{"compound": "Au11AgCu10Pd2", "space_group": "P-4m2, No. 115", "system": "(001) face", "method": "DFT (r2SCAN)", "surface energy per unit area [J m⁻²]": 0.97}
{"compound": "RhRa2H6", "space_group": "Fm-3m, No. 225", "system": "(110) face", "method": "DFT (r2SCAN)", "work function φ [eV]": 2.35}